Calculated properties

formula  symmetry  case  functional  remark  result
ZrCu2Zn  Fm-3m  -  rSCAN  -  near-Fermi-level density of states (DOS, window half-width ≈ 0.2 eV) 0.305 states/eV per atom; Fermi-surface average of v_F 5.933 10⁵ m/s
PtPbBiO6  P312  -  vdW-DF3-opt2  -  near-Fermi-level density of states (DOS, window half-width ≈ 0.2 eV) 0.358 states/eV per atom
TiSnS3Se  Cm  -  DFT (r2SCAN)  -  near-Fermi-level density of states (DOS, window half-width ≈ 0.2 eV) 0.146 states/eV per atom
SrCuSb  P-6m2  using the SrPtSb cell parameters  DFT (r2SCAN)  -  near-Fermi-level density of states (DOS, window half-width ≈ 0.2 eV) 0.177 states/eV per atom; Fermi-surface average of v_F 3.515 10⁵ m/s; isotropically averaged Drude plasma energy 1.517 eV; in-plane Drude plasma frequency 1.672 eV; ω_p ∥ c 1.146 eV; (ρλ)_avg over directions 93.94 10⁻¹⁶ Ω m²
Ta4VCN4  P3m1  -  PBEsol+SOC  -  near-Fermi-level density of states (DOS, window half-width ≈ 0.2 eV) 0.369 states/eV per atom
La2YSc  Pmmm  -  AM05  doubtful: it relaxed to a cell whose proportions differ from the given one's by over 8%  near-Fermi-level density of states (DOS, window half-width ≈ 0.2 eV) 1.193 states/eV per atom; Fermi-surface average of v_F 3.150 10⁵ m/s
Ti2CuGe  P4/mmm  -  DFT (LDA)  -  near-Fermi-level density of states (DOS, window half-width ≈ 0.2 eV) 0.974 states/eV per atom; Fermi-surface average of v_F 2.725 10⁵ m/s
epsilon-Fe2N-type tungsten hemicarbide  -  -  DFT (r2SCAN)  -  near-Fermi-level density of states (DOS, window half-width ≈ 0.2 eV) 0.536 states/eV per atom
PbGe7  Pmm2  -  GFN1-xTB (tight binding)  -  near-Fermi-level density of states (DOS, window half-width ≈ 0.2 eV) 0.052 states/eV per atom
PdFeOTe  P4/nmm  pressure: 4.5 GPa  LDA+U  -  near-Fermi-level density of states (DOS, window half-width ≈ 0.2 eV) 0.466 states/eV per atom; spin polarization P close to the Fermi level -2.51 %; highest spin moment of any atom 3.693 μ_B
ordered Hf0.5Ti0.5Ta2  F-43m  -  hybrid DFT (HSE06)  -  near-Fermi-level density of states (DOS, window half-width ≈ 0.2 eV) 2.012 states/eV per atom
RuSn2  I4/mcm  +0.8% biaxial strain in the (100) plane  DFT (r2SCAN)  -  near-Fermi-level density of states (DOS, window half-width ≈ 0.2 eV) 0.589 states/eV per atom; strain energy per atom 1.869 meV/atom; direction-averaged in-plane stress σ_ip (positive for tension) 1.882 GPa
Ru2Al3  I4/mmm  applied [100]–[001] shear of +1.12%  hybrid DFT (HSE06)  -  near-Fermi-level density of states (DOS, window half-width ≈ 0.2 eV) 0.182 states/eV per atom; strain energy per atom 0.590 meV/atom; shear stress τ 1.295 GPa
A15 Ti3Pt  -  -  BLYP  -  near-Fermi-level density of states (DOS, window half-width ≈ 0.2 eV) 1.389 states/eV per atom
BaLa2Ag  P4mm  -  hybrid DFT (HSE06)  -  near-Fermi-level density of states (DOS, window half-width ≈ 0.2 eV) 1.178 states/eV per atom; Fermi-surface average of v_F 2.542 10⁵ m/s; polycrystalline shear modulus in the Voigt-Reuss-Hill approximation 12.05 GPa; isotropic Young's modulus in the Voigt–Reuss–Hill (VRH) scheme 30.64 GPa; elastic constant C11 41.14 GPa; elastic constant C12 11.43 GPa
fluorite-type PtIn2  -  applied [110]–[001] shear of +4.5%  DFT (LDA)  -  near-Fermi-level density of states (DOS, window half-width ≈ 0.2 eV) 0.372 states/eV per atom; Fermi-surface average of v_F 11.38 10⁵ m/s; strain energy per atom 3.975 meV/atom; shear stress τ 1.442 GPa